Ge(100)-(2×1), with one OH and one H on each dimer, and every OH on the same side of the row, surface Ge atom (bonded to 3 Ge, and to O of the adsorbate; 2.8 Å below the adsorbate-free surface's top heavy atom) beside reacted O3 (split into O (on Ge) and O2 (on Ge)), coverage 0.78 per nm² by r²SCAN+rVV10 (remark: other products may be lower) → lower end of the Ge–Ge bond-length range 2.45 Å, maximum bond distance r_max(Ge–Ge) 2.52 Å, Ge–O bond length to the adsorbate 1.80 Å
Mn diffusion along the coincidence interface between Cu (111) and the O-terminated (0001) face of α-Al2O3, matched at 13:4 surface cells, rotated by 13.9°, Al2O3 strained by -4.2% and -4.2% by DFT-r2SCAN (remark: this method missed its lab check; an idealized interface) → E(substitutional Mn) − E(most stable Mn state there) 0.01 eV